Simulation summary

crystal	case	theory	remark	ideal coercive field from the steepest point of the switching energy profile, forward [MV/cm]	backward-switching intrinsic Ec, from the steepest gradient of the energy–polarization path [MV/cm]
polar o-HfO2 with 3.12% of the cations replaced by Mg and 1.56% of the O sites left vacant as compensation	(001) film at +2% biaxial strain, one quasi-random Hf31MgO63 cell, uniform polarization reversal with the polar and spacer layers swapping roles	PBEsol	the same calculation in r2SCAN+rVV10 missed its lab check; real films switch at far lower fields	36.4	27.1